Simulation summary

orthorhombic SnPt4(001) slab in Imma, #74, slab thickness = 14.7 Å | hybrid DFT (HSE06) (remark: doubtful: it includes the strain energy of another functional's geometry) | surface energy: 1.7 J/m²
monoclinic Cu2I4BrCl in Pm, #6 | DFT (PBEsol) | bulk modulus: 18 GPa
Ca2Rh2In7Sn in Cm, far pair | DFT (r2SCAN) | shortest distance between the two Sn atoms: 4.924 Å
trigonal Ta2ScK3O9 in P-3m1, #164, neutral Ta-site vacancy, calculated in a cell of 30 atoms | DFT (PBEsol) | density of states within about 0.4 eV of the Fermi level: 0.535 states/eV per atom
Ge2STe in Pmc21, sheet, 4 layers | SG4 (remark: doubtful) | ionization potential: 3.9 eV
tetragonal AlCu2Ni(100) slab in I-4m2, #119, slab thickness = 3.6 Å | DFT (r2SCAN) | density of states within about 0.2 eV of the Fermi level: 0.532 states/eV per atom
PdTeO3 in C2/m | rVV10 | mean electron mass: 0.72 electron masses
Ba3Cr2S6 in R-3c | DFT (PBEsol) (remark: not the ground state) | largest spin moment on one atom: 2.791 μB
BaSr2Ca3 in P4/mmm | hybrid DFT (HSE06) | density of states within about 0.4 eV of the Fermi level: 1.220 states/eV per atom
In4Se3S2 in C2/m | DFT (r2SCAN) | energy of formation: -0.6 eV per atom
BaSr2Sc2O6 in I4/mmm | r²SCAN+D3(BJ) | computed widest gap near the Fermi level: 2.347 eV | computed gap between filled and empty levels: 2.347 eV
orthorhombic PdPt2Ge in Fmmm, #69, neutral antisite Ge on the Pd sublattice, calculated in a cell of 32 atoms | DFT (PBEsol) | density of states within about 0.4 eV of the Fermi level: 0.414 states/eV per atom